Computed values

Cs2S (Pbca, #61)
functional: r2SCAN
calculated minimum direct band gap: 2.57 eV

Cs4EuSi2Te6 (C2, #5)
functional: PBE
theoretical density: 4.37 g/cm3
E_hull (compound itself excluded from the hull): 23 meV per atom
E_coh: 3.06 eV per atom

NiCO3 (R-3c, #167)
functional: r2SCAN+rVV10
ΔEf: -1.5 eV per atom
observed: formation enthalpy = -664 kJ/mol, or -1.376 eV/atom (298 K)

VSb2 (I4/mcm, #140)
functional: LDA
net spin moment: 0.0 μB per atom